DFT results

Formula & Space group & Case & Functional & Remark & Result & experimental value \\
\hline
Cu4Ni & C2/m & - & r2SCAN meta-GGA & - & electron-phonon coupling constant λ 0.092; electrons' mean free path at 300 K 35.41 nm & - \\
Ba$_{2}$SrCaTe$_{4}$ & Cmmm & - & PBEsol+D3(BJ)-ATM & - & longitudinal speed of sound in a polycrystal 3.584 km/s; transverse speed of sound in a polycrystal 2.029 km/s; elastic Debye temperature 202.5 K & - \\
ZnAl$_{2}$GeN$_{4}$ & Pm & - & PET-MAD-S 1.6 (machine-learned potential) & - & volume 10.9 Å³/atom & - \\
LiSe & Immm & - & PET-MAD-S 1.6 (machine-learned potential) & - & formation energy -0.95 eV/atom & - \\
YPt2Cu & P4/mmm & on the lattice of YPt2Pd & AM05 & - & theoretical band gap 0.00 eV & - \\
CdY$_{2}$Ag & P4/mmm & +2.4% biaxial strain in the (001) plane & mBEEF & doubtful & energy relative to the unstrained cell 8.124 meV/atom & - \\
Mg5Ag & R32 & on the lattice of Mg5In & DFT (PBEsol) & - & resistivity at 300 K 7.1 μΩ cm & - \\
pyrite-type RuO$_{2}$ & - & - & DFT (PBEsol) & - & density of states within about 0.4 eV of the Fermi level 0.532 states/eV per atom; shear modulus (Hill average) 162.4 GPa; Young's modulus (Hill average) 415.6 GPa; elastic constant C11 505.6 GPa; elastic constant C12 219.1 GPa; elastic constant C44 176.5 GPa & C44 144 GPa (cubic Pa-3, Brillouin scattering) \\
MgMnAl & Pmmm & - & r2SCAN meta-GGA & doubtful & highest zone-centre vibration of the computed cell 364.4 cm⁻¹ & - \\
MgNbZnNi & F-43m & - & rMS-RPBEl & - & density of states within about 0.2 eV of the Fermi level 0.603 states/eV per atom; mean Fermi velocity 3.313 10⁵ m/s & - \\
TiRuIr$_{6}$ & P4/mmm & - & HSE06 hybrid DFT & - & volume 14.0 Å³/atom & - \\
SrMgSi$_{4}$ & P6/mmm & - & PET-MAD-S 1.6 (machine-learned potential) & - & elastic constant C44 38.23 GPa; Poisson's ratio (Hill average) 0.242; longitudinal speed of sound in a polycrystal 5.267 km/s; transverse speed of sound in a polycrystal 3.072 km/s; elastic Debye temperature 376.6 K & - \\